InGaZnO4 in a low-density amorphous state at 5.24 g/cm³, random atom, defect-free / r2SCAN ΔSCF (remark: not checked against measurements; a learned potential made the glass) / mean In 3d core-level binding-energy shift over 16 sites (relative to the In mean in the defect-free film): -0.04 eV / In 3d chemical shift with respect to the average In 3d binding energy in the defect-free film, lowest of 16 sites: -0.52 eV / XPS binding-energy shift of In 3d from the indium average in the defect-free film (highest value among 16 sites): 0.48 eV / In 3d XPS BE shift variability between sites (1 SD, n = 16): 0.25 eV / mean In 3d core-level binding-energy shift over the 7 sites bonded to 5 O (relative to the In mean in the defect-free film): -0.07 eV / mean In 3d core-level binding-energy shift over the 7 sites bonded to 6 O (relative to the In mean in the defect-free film): -0.06 eV